crystal  space group  system  method  remark  result
PbPa2O6  P-3m1  at 300 K  r2SCAN meta-GGA  -  lattice thermal conductivity (a) 3.3 W/(m K); lattice thermal conductivity (b) 3.3 W/(m K); lattice thermal conductivity (c) 2.3 W/(m K)
Ir3Si  #140  absolute temperature 300 K  r2SCAN meta-GGA  metallic, and in good metals electrons carry most of the heat; the lattice part leaves out scattering by electrons, so may be too high  electronic thermal conductivity by Wiedemann Franz at 300 K 9.3 W/(m K); lattice thermal conductivity (a) 5.0 W/(m K); lattice thermal conductivity (b) 5.0 W/(m K); lattice thermal conductivity (c) 4.9 W/(m K)